Hf₂ZrNbS₈ in P3m1
functional: vdW-DF2
density of states within about 0.4 eV of the Fermi energy: 0.234 states/eV per atom

AmO2 in Fm-3m
functional: MS-PBEl
remark: doubtful
density of states within about 0.4 eV of the Fermi energy: 0.856 states/eV per atom
spin polarisation in the vicinity of the Fermi level: 100 %

Zr₂Ti₅NiSi₈ in Pm
functional: HSE06 hybrid DFT
density of states within about 0.4 eV of the Fermi energy: 0.375 states/eV per atom

Ti3RhZn2 in P4mm, Li substituting for Zn (next to 1 Rh, 9 Ti and 4 Zn), 1 in 8
functional: r2SCAN+SOC
density of states within about 0.4 eV of the Fermi energy: 0.695 states/eV per atom

CoAlSi in F-43m, neutral Si vacancy, 24-atom cell
functional: HISS
density of states within about 0.4 eV of the Fermi energy: 0.409 states/eV per atom

Ta₂Re₂W₃ in Cm
functional: HISS+SOC
density of states within about 0.4 eV of the Fermi energy: 0.292 states/eV per atom

TaV₂ Laves phase in Fd3̄m
functional: revTPSS
density of states within about 0.4 eV of the Fermi energy: 1.383 states/eV per atom

TiCoSi in P6̄2m
functional: DFT (PBEsol)
remark: doubtful: the average over energy may be far from the value at the Fermi level itself, and can even change the other way
density of states within about 0.4 eV of the Fermi energy: 0.706 states/eV per atom

TaS₂ (tantalum disulfide) in C2/m
functional: r2SCAN+D3(BJ)
density of states within about 0.4 eV of the Fermi energy: 0.468 states/eV per atom

NbCo in P2/m
functional: DFT (PBEsol)
density of states within about 0.4 eV of the Fermi energy: 1.141 states/eV per atom

Pd₃Au₄ in Immm, neutral Pd_Au defect (next to 4 Au and 8 Pd), 35-atom supercell
functional: DFT (PBEsol)
density of states within about 0.4 eV of the Fermi energy: 0.821 states/eV per atom

YbNi2 in Fd-3m, neutral Yb-on-Ni antisite, 24-atom cell
functional: DFT (PBEsol)
remark: doubtful
density of states within about 0.4 eV of the Fermi energy: 4.832 states/eV per atom

Ba₂IrAgC in P4/mmm, neutral Ir_Ag defect, 30-atom supercell
functional: r2SCAN+rVV10
density of states within about 0.4 eV of the Fermi energy: 0.364 states/eV per atom

TiPt₁₂Sn₃ in P4/mmm, Ga_Sn defect (site 1 of 2), 1 out of 6
functional: r2SCAN+SOC
density of states within about 0.4 eV of the Fermi energy: 0.358 states/eV per atom

Pt₃TeS₃Se₂ in P3m1, O_S defect (site 1 of 3), 1 out of 12
functional: r2SCAN+D3(BJ)
density of states within about 0.4 eV of the Fermi energy: 0.164 states/eV per atom

Ra₂ScWO₆ in Fm3̄m
functional: optPBE-vdW
density of states within about 0.4 eV of the Fermi energy: 0.283 states/eV per atom

MgMnSn in P4/nmm, In_Sn defect, 1 out of 8
functional: HSE06 hybrid DFT
density of states within about 0.4 eV of the Fermi energy: 0.269 states/eV per atom
spin polarisation in the vicinity of the Fermi level: -10.27 %
total magnetic moment per cell: 33.48 μ_B
largest on-site spin moment: 4.401 μ_B

NiAs-type SnCu in P6₃/mmc, Ag_Sn defect, 1 out of 16
functional: v2-sregTM
density of states within about 0.4 eV of the Fermi energy: 0.318 states/eV per atom

Pd₅Au in P4/mmm
functional: DFT (PBEsol)
density of states within about 0.4 eV of the Fermi energy: 1.473 states/eV per atom

La2Ir2Pt2P3 in I-4m2, neutral Pt vacancy, 36-atom cell
functional: HSE12
density of states within about 0.4 eV of the Fermi energy: 0.221 states/eV per atom

RuCuZn₂ in P4/mmm, neutral V_Ru defect, 32-atom supercell
functional: DFT (PBEsol)
density of states within about 0.4 eV of the Fermi energy: 0.390 states/eV per atom

TaRh₂Al in I4/mmm, neutral Al_Rh defect, 32-atom supercell
functional: WC
density of states within about 0.4 eV of the Fermi energy: 0.550 states/eV per atom

BaMgAu₂Ga in I4̄m2, Cd_Au defect, 1 out of 10
functional: r2SCAN+SOC
density of states within about 0.4 eV of the Fermi energy: 0.516 states/eV per atom

D03 Fe₃Ga in Fm3̄m
functional: AM05
density of states within about 0.4 eV of the Fermi energy: 0.981 states/eV per atom
spin polarisation in the vicinity of the Fermi level: -40.29 %
largest on-site spin moment: 2.453 μ_B
experiment: ordered moment = 1.5 μB (for Fe, 298 K, site A)

Sc₂Zn₃In₃ in Pmmm, Nb_Sc defect, doped with 12.5% niobium
functional: r2SCAN meta-GGA
density of states within about 0.4 eV of the Fermi energy: 0.391 states/eV per atom

CaAuAl in Pnma
functional: WC
density of states within about 0.4 eV of the Fermi energy: 0.451 states/eV per atom

4H-silver, Ca_Ag defect (site 2 of 2), 1 out of 36
functional: TM
remark: doubtful
density of states within about 0.4 eV of the Fermi energy: 0.275 states/eV per atom

SrPt₃Al₂ in P6/mmm, Sn_Al defect, 1 out of 12
functional: DFT-LDA
density of states within about 0.4 eV of the Fermi energy: 0.301 states/eV per atom

Mg₃HfTi₂Pd₆ in Cmmm
functional: optB86b-vdW
density of states within about 0.4 eV of the Fermi energy: 0.859 states/eV per atom

Sc₈Ir₂CuAu₃In₂ in Pm
functional: r2SCAN meta-GGA
density of states within about 0.4 eV of the Fermi energy: 0.584 states/eV per atom
energy relative to the composition-weighted average of Sc₄IrCu₂In and Sc₄IrAu₂In in their R3̄m forms: 1.134 meV/atom

Sr2LaRh in Cm
functional: SG4
density of states within about 0.4 eV of the Fermi energy: 0.847 states/eV per atom

LaIr2PdAl4 in R-3m, Ga substituting for Al (13-fold site), 1 in 16
functional: DFT (PBEsol)
density of states within about 0.4 eV of the Fermi energy: 0.403 states/eV per atom